Simulation summary

With r2SCAN, we obtain for an O atom (bonded to 3 In; 3.67 Å from the defect) at an O vacancy holding one H (charge +1; as H on metal; the missing O was bonded to 3 In and 1 Zn; nearest metals In at 2.0 Å, In at 2.2 Å, Zn at 2.2 Å, In at 2.7 Å and In at 3.5 Å) in a-In–Ga–Zn–O with cation ratio In:Ga:Zn = 5:1:3 (remark: such values missed their lab check; a learned potential made the glass) a quadrupole coupling C_Q of ¹⁷O of 6.14 MHz and a field-gradient asymmetry η of 0.45.

With transition-state theory on HSE06-D3(BJ)//r²SCAN+rVV10, we obtain for MoCl5 adsorbed on a full inhibitor layer of butyl(dimethylamino)dimethylsilane (bound by SiMe2(nBu)(NMe2) + H* → SiC6H15* + C2H7N; 2.1 per nm²) on a-SiO₂ slab with 4.1 surface OH per nm² (1.45 nm² of surface per supercell) (remark: not checked against measurements; one patch of a glass that a learned potential made; the slab has a lower form; with estimated vibrations) a Arrhenius activation energy of molecular desorption (400 °C) of 0.68 eV, a log10 of the rate constant of molecular desorption in s⁻¹ (250 °C) of 10.0, a log10 of the rate constant of molecular desorption in s⁻¹ (400 °C) of 11.5 and a log10 of the rate constant of molecular desorption in s⁻¹ (550 °C) of 12.4.

With DD-PBE0 on HSE06 geometries, we obtain for a Hf interstitial in monoclinic hafnia (space group No. 14) (charge +3, spin 1/2, about C1 symmetry, nucleus: Hf with 7 O at 2.02 to 2.38 Å and 1 Hf at 2.56 Å, part of the defect and with the most spin) a net spin on the atom (in its Voronoi cell) of 0.356 electrons.

Calculations on a pair of neutral Mg and Sr atoms in vacuum (lowest-energy state found, with respect to the isolated atoms) with scalar-relativistic Hartree-Fock (remark: not checked against measurements) yield an interaction energy (1.8 Å apart) of 9.094 eV, an interaction energy (2 Å apart) of 5.985 eV, an interaction energy (2.2 Å apart) of 4.128 eV, an interaction energy (2.4 Å apart) of 2.762 eV, an interaction energy (2.6 Å apart) of 1.866 eV and an interaction energy (2.8 Å apart) of 1.312 eV.

Calculations on an O vacancy near the interface of SiO2 on Si(001) (model 2) (1.4 Å into the amorphous SiO2 from interface 1, total charge 0, reaction: Si-Si + H2O → Si-OH + H-Si) with RPBE + transition-state theory with a kT/h prefactor (remark: one path at one site in one model; the reactants have a lower arrangement; not checked against measurements) yield a log10 of the zero-point-corrected forward rate per second (at 125 °C) of -2.4 and a log10 of the zero-point-corrected forward rate per second (at 400 °C) of 4.1.

With optB88-vdW//rev-vdW-DF2, we obtain for adsorbed HN(CH₃)₂ on Hf/N-terminated HfN(100) (remark: the same calculation in rev-vdW-DF2 missed its lab check on binding energies; the program warned about an electronic state) a harmonic free energy of adsorption at 10 Pa (200 °C) of -0.02 eV, a harmonic free energy of adsorption at 10 Pa (300 °C) of 0.23 eV and a harmonic free energy of adsorption at 10 Pa (400 °C) of 0.48 eV.

Calculations on amorphous indium gallium oxide (In:Ga = 1:2 in atomic ratio) with interstitial oxygen (charge 0, as a peroxide ion, with O bonded to Ga at 1.93 Å, In at 2.58 Å, and O bonded to In at 2.09 Å, In at 2.22 Å) with r2SCAN (remark: a learned potential made the glass) yield a O-O bond length of 1.483 Å, a highest harmonic wavenumber of the defect's atoms, with the host held of 875 cm-1 and a mean Bader charge of that O of -0.71 e.

Calculations on the band of the antisymmetric Mo-Cl stretch of Cl bonded to Mo (the lower in wavenumber of 2 such; one mode per cell) at the reacting site after the step Si-H* + MoCl5 → Si-MoCl4* + HCl on H-terminated Si(100)-(2×1) (one H per dimer atom) (computational cell 1.2 nm² in area) with PBEsol (remark: not checked against measurements; the product may have lower forms) yield an infrared intensity (per cell, field normal to the surface) of 0.0 km/mol.

Calculations on gaseous W(CH3O)Cl4 with ωB97M-V//ωB97X-D3(BJ) yield a ground-state spin multiplicity of 2.

With optB88-vdW//rev-vdW-DF2, we obtain for the reaction NH* + O* → OH* + N* on Sc/Si-terminated ScSi(010) (axes c < a < b) (remark: not checked against measurements; the program warned about an electronic state) a reaction energy (each species adsorbed separately) of 0.22 eV.

With r2SCAN, we obtain for an In atom (bonded to 5 O at 2.02 to 2.21 Å) in amorphous InGaZnO4 (cooled at 3 K/ps) (defect-free, quenched sample 4) (remark: such values missed their lab check, which had only other elements; a learned potential made the glass) a quadrupole coupling C_Q of ¹¹⁵In of -265 MHz and a field-gradient asymmetry η of 0.48.

With PBEsol on HSE06 geometries, we obtain for Ge-site B in α-quartz germania (charge +1, spin 1, about C1 symmetry, nucleus: O with 1 B at 1.38 Å and 1 Ge at 1.76 Å, 2.38 Å from the atom with the most spin) (remark: a lower, rearranged state exists) an isotropic ¹⁷O hyperfine coupling a of -5.91 MHz, an axial ¹⁷O hyperfine coupling b (A∥ = a + 2b) of 6.12 MHz, a quadrupole coupling eQVzz/h of ¹⁷O of -6.20 MHz and a net spin on the atom (in its Voronoi cell) of 0.159 electrons.

Calculations on the gas-phase reaction MoOF4 + SiF(OH)(OSiH3)2 → Mo(OSiF(OSiH3)2)(OH)F4 (second reactant: a molecular model of a silanol beside a fluoride; surface modeled: silica) with r²SCAN-D4//ωB97X-D3(BJ) (remark: not checked against measurements) yield a reaction enthalpy at 298 K of -0.6 kJ/mol.

Calculations on wurtzite AlN with Mg on 12.5% of the cation sites and Si on 12.5% of the cation sites (stress-free, one quasi-random Al36Mg6Si6N48 cell, single domain) with r²SCAN+rVV10 (remark: not checked against measurements) yield a piezoelectric constant e33 of 1.48 C/m², a piezoelectric constant e31 of -0.58 C/m², a piezoelectric constant e15 of -0.32 C/m² and a piezoelectric constant e31,f of a clamped film of -1.03 C/m².

With RPBE, we obtain for diffusion of the Si self-interstitial along the Σ5 (310)[001] symmetric tilt grain boundary in fluorite NiSi2 (remark: not checked against measurements; the defect's lowest form includes an antisite, and might come apart) a segregation energy from the same defect in bulk NiSi2 (negative if bound) of -2.87 eV.

With ωB97M-V//PBE0-D3(BJ), we obtain for gaseous Ga(OMe) a ground-state spin multiplicity of 1.

Calculations on carbon (C) (space group No. 227) (pure shear stress on the (110) plane in the [001] direction) with r2SCAN yield a distance between the C-C neighbours that the load stretches most (at 0% shear strain) of 1.541 Å, a distance between the C-C neighbours that the load stretches most (at 1.4% shear strain) of 1.551 Å, a distance between the C-C neighbours that the load stretches most (at 3.5% shear strain) of 1.567 Å, a distance between the C-C neighbours that the load stretches most (at 7% shear strain) of 1.597 Å, a distance between the C-C neighbours that the load stretches most (at 10.5% shear strain) of 1.634 Å and a distance between the C-C neighbours that the load stretches most (at 14% shear strain) of 1.678 Å.

With transition-state theory on rev-vdW-DF2//r²SCAN+rVV10, we obtain for the ligand transfer F* + HCl → Cl* + HF, which hands Cl to a top Hf atom (originally bonded to 6 F) on HfF₄(100) (periodic surface cell, 1.52 nm² in area) (remark: r2SCAN+rVV10 missed its lab check on barriers; the products lie above the transition state) a log10 of the rate of crossing the barrier in s⁻¹ (from the gas at 1 Torr, per free site, 150 °C) of 2.0, a log10 of the rate of crossing the barrier in s⁻¹ (from the gas at 1 Torr, per free site, 250 °C) of 2.1, a log10 of the rate of crossing the barrier in s⁻¹ (from the gas at 1 Torr, per free site, 350 °C) of 2.1, a log10 of the rate constant of crossing the barrier in s⁻¹ (from the adsorbed state, 150 °C) of 6.9, a log10 of the rate constant of crossing the barrier in s⁻¹ (from the adsorbed state, 250 °C) of 8.1 and a log10 of the rate constant of crossing the barrier in s⁻¹ (from the adsorbed state, 350 °C) of 8.8.

With r²SCAN+rVV10, we obtain for a perovskite superlattice with SrTiO₃ and CaHfO₃ layered parallel to the (110) plane (1 and 1 cation planes in turn, stress-free, space group Ccc2) (remark: not checked against measurements) a share of O in the valence band edge of 0.94, a share of Ti in the conduction band edge of 0.75 and a share of Hf in the conduction band edge of 0.16.

Calculations on the reaction HCl(g) → HCl(surface, split or whole) on initially bare InP(110) surface at HCl coverage of 6.1 nm⁻² (periodic surface cell, 1.47 nm² in area) with r²SCAN+rVV10 (remark: this method missed its lab check on metals; a rebuilt layer, which a real surface needn't reach) yield a mean reaction energy (from zero up to this coverage) of -1.32 eV and a mean reaction energy (from 4.1 per nm² up to this coverage) of -0.50 eV.

Calculations on cleavage fracture on a (111) plane decorated with Au_Cu substitutional defects in copper (Cu) (space group No. 225) (gold sheet concentration 4.52/nm², equivalent to 1 in every 4 primitive planar cells, neutral supercell, split at an interlayer distance of 2.06 Å) with r2SCAN (remark: not checked against measurements) yield a change in the rigid work of separation per Au atom (from the pure crystal's) of -0.56 eV, a peak traction (in rigid separation) of 19.5 GPa and a relative change in the peak traction (from the pure crystal's) of -12.2 %.

With r²SCAN with semicore states, we obtain for an O atom (bonded to 2 In and 1 Ga at 1.84 to 2.13 Å) in a-In–Ga–Zn–O with cation ratio In:Ga:Zn = 10:1:1 (melt-quench model no. 1, without defects) (remark: such values missed their lab check; a learned potential made the glass) a quadrupole coupling C_Q of ¹⁷O of 3.30 MHz.

With HSE06 on r²SCAN+rVV10 geometries, we obtain for the Ag-for-Li substitution at a (112̄0)-plane 180° domain wall in the R3c phase of LiNbO₃ (Y domain wall, defect in charge state 0 at fractional (0.25, 0.25, 0.25) of the non-polar rhombohedral parent cell, 82 Å² of wall area per defect) (remark: not checked against measurements) a barrier for the wall to step through the defect (easier direction) of 0.059 eV, a barrier for the wall to step through the defect (harder direction) of 0.146 eV, a highest overall climb for the wall to pass the defect (easier direction) of 0.300 eV, a highest overall climb for the wall to pass the defect (harder direction) of 0.302 eV and a barrier for the same area of wall without the defect of 0.219 eV.

Calculations on the vacancy–Ge complex (Va_Ga–Ge_Ga) in beta-gallium(III) oxide (space group No. 12) (charge -1, spin 1/2, on the Ga site with 4 O at a mean 1.84 Å and the Ga site with 4 O at a mean 1.84 Å, about Cs symmetry, nucleus: O with 3 Ga at 2.01 to 2.07 Å, with the most spin) with HSE06 (remark: this charge is never the stable one) yield an isotropic ¹⁷O hyperfine coupling a of -50.3 MHz, an axial ¹⁷O hyperfine coupling b (A∥ = a + 2b) of -128 MHz, a quadrupole coupling eQVzz/h of ¹⁷O of -14.0 MHz, a field-gradient asymmetry η of 0.02, a net spin on the atom (in its Voronoi cell) of 0.859 electrons and a net s spin on the atom (in its PAW sphere) of 0.013 electrons.